Computed values

Within r²SCAN, AlNa3AsP [C2/m] is found to have a density of 2.409 g/cm³, a mean distance to the nearest neighbour of 2.664 Å, a lattice constant a of 15.00 Å, a lattice constant b of 6.089 Å, a lattice constant c of 6.822 Å and a β of the conventional cell of 116.7 °.
Within HSE, M-type lutetium orthotantalate is found to have a density of 9.775 g/cm³, a mean distance to the nearest neighbour of 1.952 Å, a lattice constant a of 6.912 Å, a lattice constant b of 10.86 Å, a lattice constant c of 5.022 Å and a β of the conventional cell of 130.8 °. Experimentally, LuTaO4 (phase not stated) has a density of 9.75 g/cm³.
Within GGA-PBEsol, PbHgSn4S2Te4 [Cm] is found to have a density of 6.928 g/cm³, a mean distance to the nearest neighbour of 2.823 Å, a lattice constant a of 22.41 Å, a lattice constant b of 4.351 Å, a lattice constant c of 7.506 Å and a β of the conventional cell of 107.3 °.
Within HSE, calcite-type SrCO3 [R-3c] is found to have a density of 3.369 g/cm³, a mean distance to the nearest neighbour of 1.535 Å, a lattice constant a of 5.218 Å, a lattice constant c of 18.52 Å and a mean distance from Sr to its 6 nearest neighbours of 2.530 Å. In the lab, SrCO3 (strontianite, Pnma) shows a density of 3.7 g/cm³.
Within GGA-PBEsol, LaBa3 [Pm-3m] is found to have a density of 4.768 g/cm³, a mean distance to the nearest neighbour of 4.078 Å, a lattice constant a of 5.768 Å and a mean distance from the La site to its 12 nearest neighbours of 4.078 Å.
Within GGA-PBEsol, AlIn6As6Sb [R3m] is found to have a density of 5.402 g/cm³, a mean distance to the nearest neighbour of 2.612 Å, a lattice constant a of 4.305 Å, a lattice constant c of 73.96 Å and a mean distance from the As site to its 4 nearest neighbours of 2.620 Å.
Within r²SCAN, CuNiLaSi [P-6m2] is found to have a density of 6.634 g/cm³, a mean distance to the nearest neighbour of 2.518 Å, a lattice constant a of 4.069 Å, a lattice constant c of 10.10 Å and a mean distance from the La site to its 14 nearest neighbours of 3.254 Å.
CuAgBa2As2 [P-6m2] was studied in r²SCAN, where its density equals 6.195 g/cm³, its mean distance to the nearest neighbour equals 2.879 Å, its lattice constant a equals 4.501 Å, its lattice constant c equals 9.104 Å and its mean distance from the Ba site to its 12 nearest neighbours equals 3.454 Å.
Within r²SCAN, ZnHf [P4/nmm] is found to have a density of 11.23 g/cm³, a mean distance to the nearest neighbour of 2.773 Å, a lattice constant a of 3.091 Å, a lattice constant c of 7.545 Å and a mean distance from the Zn site to its 14 nearest neighbours of 3.007 Å.
Co3Al [Fm-3m] was studied in r²SCAN, where its density equals 7.475 g/cm³, its mean distance to the nearest neighbour equals 2.450 Å, its lattice constant a equals 5.657 Å and its mean distance from the Co site to its 8 nearest neighbours equals 2.450 Å.
BiAgSeF2 [Cmcm] was studied in HSE, where its density equals 6.477 g/cm³, its mean distance to the nearest neighbour equals 2.381 Å, its lattice constant a equals 3.948 Å, its lattice constant b equals 15.62 Å, its lattice constant c equals 7.213 Å and its mean distance from Se to its 2 nearest neighbours equals 2.462 Å.
Bi3Mg2As [C2] was studied in HSE, where its density equals 6.755 g/cm³, its mean distance to the nearest neighbour equals 2.735 Å, its lattice constant a equals 9.564 Å, its lattice constant b equals 9.059 Å, its lattice constant c equals 4.969 Å and its β of the conventional cell equals 121.0 °.
Within r²SCAN, Nb2TiYGe2 [P4mm] is found to have a density of 6.736 g/cm³, a mean distance to the nearest neighbour of 2.777 Å, a lattice constant a of 3.893 Å, a lattice constant c of 7.608 Å and a mean distance from the Ti site to its 13 nearest neighbours of 3.179 Å.
InCuBa [P-6m2] was studied in r²SCAN, where its density equals 5.818 g/cm³, its mean distance to the nearest neighbour equals 3.016 Å, its lattice constant a equals 4.729 Å, its lattice constant c equals 4.652 Å and its mean distance from the Cu site to its 3 nearest neighbours equals 2.730 Å.
CaMoN2 [P63/mmc] was studied in r²SCAN, where its density equals 6.067 g/cm³, its mean distance to the nearest neighbour equals 2.199 Å, its lattice constant a equals 3.019 Å, its lattice constant c equals 11.37 Å and its mean distance from the Ca site to its 6 nearest neighbours equals 2.362 Å.
Within r²SCAN, Al3GaN3As [Cm] is found to have a density of 4.226 g/cm³, a mean distance to the nearest neighbour of 1.992 Å, a lattice constant a of 12.32 Å, a lattice constant b of 3.334 Å, a lattice constant c of 5.757 Å and a β of the conventional cell of 117.2 °.
Within r²SCAN+D3(BJ), BiAsTe3 [Cm] is found to have a density of 6.793 g/cm³, a mean distance to the nearest neighbour of 2.838 Å, a lattice constant a of 14.98 Å, a lattice constant b of 4.192 Å, a lattice constant c of 10.42 Å and a β of the conventional cell of 95.04 °.
ordered WSi0.5Ge0.5 [Pmmm] was studied in r²SCAN, where its density equals 13.05 g/cm³, its mean distance to the nearest neighbour equals 2.575 Å, its lattice constant a equals 3.254 Å, its lattice constant b equals 3.991 Å, its lattice constant c equals 4.589 Å and its mean distance from the W site to its 12 nearest neighbours equals 2.810 Å.
Al2Ge2O7 [C2/m] was studied in HSE, where its density equals 4.406 g/cm³, its mean distance to the nearest neighbour equals 1.767 Å, its lattice constant a equals 5.947 Å, its lattice constant b equals 8.305 Å, its lattice constant c equals 4.854 Å and its β of the conventional cell equals 101.9 °.
Within r²SCAN, SrCa2Sb2 [P-3m1] is found to have a density of 3.726 g/cm³, a mean distance to the nearest neighbour of 3.194 Å, a lattice constant a of 5.141 Å, a lattice constant c of 8.010 Å and a mean distance from the Sb site to its 7 nearest neighbours of 3.311 Å.
ordered Ba0.75Ca0.25 [Fm-3m] was studied in GGA-PBEsol, where its density equals 3.539 g/cm³, its mean distance to the nearest neighbour equals 4.099 Å, its lattice constant a equals 9.467 Å and its mean distance from the Ca site to its 12 nearest neighbours equals 4.311 Å.
TaGeAs [P3_212] was studied in GGA-PBEsol, where its density equals 11.29 g/cm³, its mean distance to the nearest neighbour equals 2.679 Å, its lattice constant a equals 4.957 Å, its lattice constant c equals 6.812 Å, its mean distance from Ge to its 10 nearest neighbours equals 2.789 Å and its mean distance from As to its 10 nearest neighbours equals 2.791 Å.
Within GGA-PBEsol, AlCr [Cmcm] is found to have a density of 5.071 g/cm³, a mean distance to the nearest neighbour of 2.448 Å, a lattice constant a of 2.548 Å, a lattice constant b of 9.728 Å, a lattice constant c of 4.173 Å and a mean distance from the Al site to its 2 nearest neighbours of 2.483 Å.
Within HSE, AuAg3S2 [R-3m] is found to have a density of 6.162 g/cm³, a mean distance to the nearest neighbour of 2.327 Å, a lattice constant a of 7.897 Å, a lattice constant c of 8.753 Å and a mean distance from the S site to its 4 nearest neighbours of 2.346 Å. Experimentally, AuAg3S2 (uytenbogaardtite, R-3c) has a density of 8.3 g/cm³.